Calculated properties

We ran DD-r2SCAN + one-dimensional multiphonon theory with HSE06 coupling on a phosphorus–vacancy defect pair (P_{C}–Vac_{C}) in 4H-silicon carbide (#186) (on the hexagonal site of C and the hexagonal site of C, net spin 1 μB at charge 0 and 0 μB at charge -1) (remark: one charge is never the lowest (negative U); the carrier changes its orbital on the way; such values missed their lab check badly, and real capture can be far faster) and found that its σ_n (direct multiphonon, 300 K, q = 0) is 5e-16 cm².